Calculated properties

second transition state in the aqueous cleavage of the In-O bond of In(OH)2(H2O)-OSn(OH)3 (a cluster model of an oxide of In, Ga, Zn or Sn, such as IGZO or ITO) by HF with H3O⁺, 3 further explicit waters, etchant at 1 mol/L, its parts already together, a path on which the metal first binds the new group; at this point: In-O breaks
functional: B3LYP-D4/C-PCM
In–O distance to the leaving group: 3.136 angstrom
magnitude of the imaginary vibrational frequency: 78 cm⁻¹

GaInZnO4 (space group #160), Au_Ga defect, ordered structure, neutral charge state
functional: r²SCAN
minimum principal value of the onsite force-constant tensor Φ_ii of the gold atom: 7.5 eV/Å²
on-site force constant of Au along the intermediate principal axis: 30.0 eV/Å²
Au self-force constant along the stiffest principal axis: 36.4 eV/Å²

amorphous SiO2 with a surface OH concentration of 4.1 × 10¹⁴ cm⁻², etch step (*O)3Si(OH) + HF(g) + HF(g) → (*O)2SiF(OH) + *OH + HF(g) (HF breaking the Si-O back bond, with a second HF as the proton's relay), one Si at the site coordinated before the step to O at 1.60, 1.63, 1.64 and 1.64 Å, 1.45 nm² simulation cell
functional: r2SCAN+rVV10
remark: one patch of a glass that a learned potential made; one site of one small amorphous model; the surface is metastable, as it has a lower form
zero-point correction to the activation barrier from the adsorbed state: -0.04 eV
ZPE correction to the transition-state energy (vs. separated reactants): 0.12 eV
zero-point-energy correction to the reactant co-adsorption energy before reaction: 0.16 eV
zero-point energy correction to the reaction energy, from separated reactants to separated products: 0.11 eV

near-interfacial oxygen vacancy in the HfSiO4/Si(001) system, 0.4 Å inside amorphous HfSiO4 from interface 1 between HfSiO4 and the upper (001) surface of Si, site with 1 Hf + 1 Si coordination
functional: HSE06
remark: one site in one model; one charge is only metastable; a lower structure may be missing; this method missed its lab check
trap energy E_T − E_V for the +2/0 transition, with respect to the a-HfSiO4 valence band: 2.73 eV
separation between the amorphous HfSiO4 conduction-band edge and the +2/0 trap level, E_C − E_t: 3.17 eV